At the DFT (r2SCAN) level, ZrV (P4/nmm, No. 129) shows a lightness (L*) of 78, a CIELAB a* of 2, a yellowness (b*) of 0.00 and a chroma (C*_ab) of 2.